We ran optB88-vdW//rev-vdW-DF2 on the reaction Ir(CH2CHCHCH2)(Cp)* → Ir(CH2CHCHCH)(Cp)* + H* on Ir(100) (remark: the same calculation in rev-vdW-DF2 missed its lab check) and found that its activation energy from the adsorbed reactant is 1.23 eV and its transition-state energy referenced to the vapor-phase reactant is -0.20 eV.
When Rh(hfac)(CO)2* → Rh(hfac)(CO)* + CO* on Rh(111) + 15.9 Zn/nm² (1.57 nm² cell, hfac: hexafluoroacetylacetonate) is calculated with rev-vdW-DF2 (remark: this method missed its lab check on clean surfaces' barriers; the barrier may be too high, as the path starts above the reactants' lowest state), the activation energy from the adsorbed reactant is 0.89 eV, the transition-state energy referenced to the vapor-phase reactant is -0.06 eV and the transition-state energy relative to that on the clean surface, both referenced to the gas phase is 2.92 eV.
We ran RPBE//rev-vdW-DF2 on the reaction Ru(acac)2* → Ru(acac)* + acac* on Al/Ru-terminated RuAl(110) (acac: acetylacetonate) (remark: a much lower path may exist; DFT didn't follow the whole path) and found that its activation energy from the adsorbed reactant is 1.68 eV.
When Mo(NH3)(PF3)4* dissociation to Mo(PF3)4* + NH3* on β-Mo2N(001) (Mo/N termination) is calculated with optB88-vdW//rev-vdW-DF2 (remark: the same calculation in rev-vdW-DF2 missed its lab check; further bonds break past the saddle), the activation energy from the adsorbed reactant is 0.44 eV.
When the decomposition HCOOH* → HCO* + OH* at 1.3 (Cp) nm⁻² precoverage on Ru(0001) (cell cross-section 1.59 nm^2) is calculated with rev-vdW-DF2 (remark: this method missed its lab check on clean surfaces' barriers), the activation energy from the adsorbed reactant is 0.21 eV.
We ran RPBE//rev-vdW-DF2 on the reaction MoH2(EtCp)2* → MoH(EtCp)2* + H* on Mo(110) (remark: an adsorbate's ring lies on the surface, and has nearly left its metal; it probably has a faster way to split) and found that its activation energy from the adsorbed reactant is 0.21 eV.
When the surface step CHOH* → CH* + OH* on molybdenum/silicon-terminated tetragonal MoSi2(110) is calculated with r²SCAN+rVV10//rev-vdW-DF2 (remark: the same calculation in rev-vdW-DF2 missed its lab check), the activation energy from the adsorbed reactant is 0.13 eV.
We ran optB88-vdW//rev-vdW-DF2 on scission of surface-bound CH2C into surface-bound CH2 and a carbon adatom on the Al termination of Ni2Al3(10-11) (remark: the same calculation in rev-vdW-DF2 missed its lab check) and found that its activation energy from the adsorbed reactant is 1.65 eV.
When SiCl3I* dissociation to SiCl3* + I* on the CoSi2(110) surface exposing both Co and Si is calculated with RPBE//rev-vdW-DF2 (remark: the reactant is unbound in this method, so this means little), the activation energy from the adsorbed reactant is 0.60 eV.
When the reaction C2H5* → C2H4* + H* on Al-terminated NiAl(100) is calculated with r²SCAN+rVV10//rev-vdW-DF2 (remark: the same calculation in rev-vdW-DF2 missed its lab check), the activation energy from the adsorbed reactant is 1.05 eV.
When the reaction Ni(CH2CHCH2)2* → Ni(CH2CHCH2)* + CH2CHCH2* on Ni/Si-terminated NiSi(111) precovered with 5.2 Cl per nm² (cell cross-section 1.16 nm^2) is calculated with r²SCAN+rVV10//rev-vdW-DF2 (remark: the same calculation in rev-vdW-DF2 missed its lab check on clean surfaces' barriers; the layer rearranges into a higher form than its reference, and a lower one may exist; the search may have missed a lower arrangement of the layer), the activation energy from the adsorbed reactant is 0.17 eV and the transition-state energy referenced to the vapor-phase reactant is -1.78 eV.
When the reaction AlH(CH3)2* → Al(CH3)2* + H* on Al/Cu-terminated η2-CuAl(001) (axes b < c < a) is calculated with optB88-vdW//rev-vdW-DF2 (remark: the same calculation in rev-vdW-DF2 missed its lab check), the activation energy from the adsorbed reactant is 0.74 eV and the transition-state energy referenced to the vapor-phase reactant is -1.01 eV.
When the reaction Zr(MeCp)2* → Zr(MeCp)* + (MeCp)* on Al-terminated D023-ZrAl3(110) is calculated with RPBE//rev-vdW-DF2, the activation energy from the adsorbed reactant is 0.60 eV.